First-principles data

r2SCAN gives the hexagonal close-packed rhenium(0001) surface (outermost layer Re, subsurface Re) an outer atoms move out from slab middle (Re) of -0.09 Å.